Simulation summary

gaseous SnI2, name: tin diiodide; ωB97X-D3(BJ); r(Sn-I) (center to ligand) 2.670 Å; I–Sn–I angle 99 deg
gaseous SnI3, name: tin triiodide; ωB97X-D3(BJ); r(Sn-I) (center to ligand) 2.648 Å; smallest iodine–tin–iodine angle 108 deg; ∠(I–Sn–I)_max 109 deg
gaseous [SnI4]2; PBE0-D3(BJ); Sn-I bond distance, center to ligand 2.664 Å; IAO atomic charge at the Sn center 0.62 e; Bader partial charge on the Sn centre 1.32 e; M–M distance, where M is the central atom 5.599 Å
gaseous SnI4; PBE0-D3(BJ); Sn-I bond distance, center to ligand 2.666 Å; IAO atomic charge at the Sn center 0.63 e; Bader partial charge on the Sn centre 1.32 e